First-principles data

ScFe2Al4 in I4/mmm, Tl substituting for Al, 1 in 16
functional: r²SCAN+rVV10
remark: doubtful: it includes the strain energy of another functional's geometry
substitution energy E_sub: 1.60 eV

tetragonal perovskite HfO3Sr, Bi atom occupying a Hf lattice site (Bi_Hf), 1 of 8 replaced
functional: optB86b-vdW
remark: doubtful: it includes the strain energy of another functional's geometry
substitution energy E_sub: 8.99 eV